Ba₃Al₃TaSi₂O₁₄ (P321, No. 150) / DFT-HSE06 / calculated band gap E_g 6.18 eV
1T-SnSe₂ (P3̄m1, No. 164) / r2SCAN+rVV10 / ρ 5.82 g/cm3 / formation energy ΔE_cp relative to the most competing phases -67 meV atom⁻¹ / cohesive energy (E_coh) 3.40 eV per atom [lab value: density = 6.01 g/cm³ (trigonal), cohesive energy = 3.03 eV per atom (heats of formation)]
BeSiAs₂ (P4̄m2, No. 115) / r2SCAN+rVV10 / bulk modulus K 87 GPa
Zr₁₂Sn₂RuTaO₃₂ (I4̄2m, No. 121) / DFT-r2SCAN / maximum local magnetic moment 3.01 μ_B / magnetisation μ_0M 0.00 T / magnetic energy difference ΔE = E_other − E_FM (lowest-energy other order) -2 meV per magnetic atom
IrTa₂O₆ (P4₂/mnm, No. 136) / DFT-r2SCAN / ρ 10.39 g/cm3 / formation energy ΔE_cp relative to the most competing phases 236 meV atom⁻¹ / cohesive energy (E_coh) 6.78 eV per atom / total density of states (TDOS) at E_F 0.15 per eV per atom
Pb4O2(SO4)(OH)2 (P-1) / r2SCAN+rVV10 / magnetic moment 0.00 Bohr magnetons per atom
LiCuAl₂S₄ (I4̄, No. 82) / DFT-r2SCAN / electron density-of-states effective mass 0.44 mₑ / valence-band DOS effective mass 15.67 mₑ / smallest vertical gap to the next band up among states near the conduction band edge 0.34 eV / m*_e along the lightest axis 0.37 mₑ / electron effective mass in the heaviest direction 0.67 mₑ / energy separation between the CBM and the opposite-spin conduction band edge 0.00 eV
RbLi₅Nb₆O₁₂ (P3̄, No. 147) / DFT-r2SCAN / modulus of elasticity in shear 75 GPa / Young's modulus 183 GPa